Computed values

We ran HSE06 hybrid DFT on Zn3V2Nb (space group C2/m, No. 12) and found that its cell volume per atom is 14.3 Å3/atom. When Pb2BeMgAs4 (space group I-4, No. 82) is calculated with PET-OMAD-S (machine-learned potential) (remark: without LO-TO splitting), the highest phonon wavenumber at q = 0 (without LO–TO splitting) is 510 cm^-1. When TaNbCu3Ag3 (space group P4mm) is calculated with DFT (PBEsol), the bulk modulus is 167 GPa. We ran DFT (PBEsol) on Pb5ZnSe2Te4 (space group P3m1) and found that its electron effective mass m* is 0.43 m₀. We ran DFT (PBEsol) on Mg2Sc2Cd3Zn (space group P-4m2) and found that its electronic DOS in a window of about ±0.2 eV centered on the Fermi energy is 0.374 states/eV per atom. When Pb2Ge2STe3 (space group R3m, No. 160) (+1.2% equibiaxial strain in (0001)) is calculated with HSE06 hybrid DFT, the lowest zone-centre optic mode frequency (negative when imaginary) is 21.17 cm^-1. When CaAg2Se2 (space group P-3m1) is calculated with DFT-LDA (remark: without LO-TO splitting), the highest phonon wavenumber at q = 0 (without LO–TO splitting) is 196 cm^-1. When Al2In4AsSb5 (space group P3m1, No. 156) (+2% biaxial strain in (0001), no Poisson relaxation) is calculated with PET-OMat-S (machine-learned potential) (remark: without LO-TO splitting), the highest phonon wavenumber at q = 0 (without LO–TO splitting) is 292 cm^-1.